{"formula": "PbV2O6", "sg": "#162", "xc": "PBEsol", "remark": "doubtful: the gap is so narrow that the bands may be inverted", "electron effective mass [m0]": 1.87}
{"formula": "As2S2Te", "sg": "R3m", "xc": "rev-vdW-DF2", "electron effective mass [m0]": 0.22}
{"formula": "ordered ZnS0.25Se0.25Te0.5", "sg": "#8", "xc": "WC", "electron effective mass [m0]": 0.08}
{"formula": "Sr3VPO8", "sg": "#160", "xc": "HSE06", "electron effective mass [m0]": 4.79}
{"formula": "ZnTaNO2", "sg": "I4/mcm", "xc": "r²SCAN+D3(BJ)", "electron effective mass [m0]": 0.18}
{"formula": "SrZnWO5", "sg": "#15", "xc": "HISS", "remark": "doubtful", "electron effective mass [m0]": 1.35}
{"formula": "CaSc2TiO6", "sg": "R3", "xc": "r2SCAN", "remark": "doubtful", "electron effective mass [m0]": 4.70}
{"formula": "AgMgAlTe3", "sg": "#8", "xc": "r2SCAN", "electron effective mass [m0]": 0.19}